Computed values

When ordered BeS0.5Se0.5 in P-4m2 (+2% biaxial strain parallel to (100)) is calculated with PBEsol0, the theoretical E_gap is 3.91 eV.
When CuSn in P6/mmm is calculated with HSE03, the theoretical E_gap is 0.00 eV.